Calculated properties

- zinc tin bromide ZnSnBr6, 2D form: PET-OMAD-S+D3(BJ) (machine-learned potential) mean 2D Young's modulus 22.24 N/m
- SbOBr, 2D form: PBEsol mean 2D Young's modulus 51.62 N/m
- HfSSe, sheet: rev-vdW-DF2 mean 2D Young's modulus 76.54 N/m
- tin selenide SnSe2, 2D form: r2SCAN mean 2D Young's modulus 64.18 N/m
- molybdenum sulfide MoS2, 2D form: PBE mean 2D Young's modulus 125.0 N/m
- tungsten sulfide WS2, 2D form: MACE-MPA-0+D3(BJ) (machine-learned potential) mean 2D Young's modulus 153.7 N/m
- GeSc2SeTe3, 2D form: MACE-MPA-0 (machine-learned potential) mean 2D Young's modulus 88.29 N/m
- tungsten selenide WSe2, 2D form: GFN1-xTB (tight binding) mean 2D Young's modulus 106.7 N/m
- ordered In0.5Ga0.5Te, 2D form: PBE+D3 mean 2D Young's modulus 48.40 N/m
- cadmium bromide CdBr2, 2D form: SevenNet-0 (machine-learned potential) mean 2D Young's modulus 18.07 N/m
- Sb, sheet: LDA mean 2D Young's modulus 35.91 N/m
- cobalt bromide CoBr2, 2D form: LDA (remark: doubtful: the k-mesh, or the interpolation on it, may be too coarse) mean 2D Young's modulus 43.70 N/m
- Sb2Te3, sheet: PBE mean 2D Young's modulus 55.94 N/m
- cadmium oxide CdO, 2D form: MACE-MPA-0 (machine-learned potential) mean 2D Young's modulus 92.66 N/m
- GaS, sheet: PBE mean 2D Young's modulus 78.15 N/m
- aluminum nitride AlN, 2D form: MACE-MPA-0 (machine-learned potential) mean 2D Young's modulus 104.7 N/m
- copper chloride CuCl, 2D form: PBEsol+D3 mean 2D Young's modulus 16.03 N/m
- thallium oxide Tl2O, 2D form: PBEsol mean 2D Young's modulus 30.68 N/m
- vanadium platinum selenide VPtSe4, 2D form: PET-OMat-S (machine-learned potential) mean 2D Young's modulus 42.14 N/m
- yttrium telluride Y2Te3, 2D form: PET-OMat-S+D3(BJ) (machine-learned potential) mean 2D Young's modulus 54.90 N/m
- InBiPF, 2D form: MACE-MPA-0 (machine-learned potential) mean 2D Young's modulus 36.69 N/m
- ordered In0.5Ga0.5S, 2D form: r2SCAN+SOC mean 2D Young's modulus 70.69 N/m
- lead bromide PbBr2, 2D form: r2SCAN mean 2D Young's modulus 14.89 N/m
- GeI2, 2D form: PBEsol mean 2D Young's modulus 24.90 N/m
- molybdenum telluride MoTe2, 2D form: LDA mean 2D Young's modulus 88.97 N/m
- ordered MoS1.5Se0.5, 2D form: GFN1-xTB (tight binding) mean 2D Young's modulus 77.84 N/m
- Y2OSe2, 2D form: PBE mean 2D Young's modulus 186.6 N/m
- ZrSSe, 2D form: PBEsol mean 2D Young's modulus 70.37 N/m
- vanadium sulfide VS2, 2D form: PBE mean 2D Young's modulus 92.58 N/m, maximum local spin moment 0.899 Bohr magnetons
- lead sulfide PbS, 2D form: r2SCAN mean 2D Young's modulus 52.59 N/m
- ordered W0.5Mo0.5S2, 2D form: PBE mean 2D Young's modulus 130.8 N/m
- lithium indium gallium sulfide Li3InGa2S6, 2D form: PBEsol mean 2D Young's modulus 36.92 N/m